amorphous InGaZnO4 (cooled at 3 K/ps), O atom (bonded to 2 In and 1 Ga; to 2 In and 2 Ga without the defect; 2.62 Å from the defect) at an O vacancy (charge 0; the missing O was bonded to 3 Ga; nearest metals Ga at 1.7 Å, Ga at 1.9 Å, Ga at 2.4 Å, Ga at 2.8 Å and Zn at 3.3 Å) | LAK on r2SCAN geometries (remark: such values missed their lab check; a learned potential made the glass) | electric quadrupole coupling constant C_Q of the O-17 nucleus 3.38 MHz